| Crystal | Case | Theory | Remark | Mean nearest-neighbour distance of oxygen [Å] | Displacement of the O atom from its ideal lattice site [Å] | Mean nearest-neighbour distance at the substitution site in the pristine host [Å] |
|---|---|---|---|---|---|---|
| Se-site-doped 2H-WSe2 (P63/mmc) with an atomic ratio O/(Se + O) of 2.08% (6.7×10²⁰ cm⁻³) | 3D bulk layered phase, charge-neutral ordered dopants, undoped r2SCAN+rVV10 cell, 3m dopant site | r²SCAN+rVV10 | not checked against measurements | 2.078 | 0.67 | 2.533 |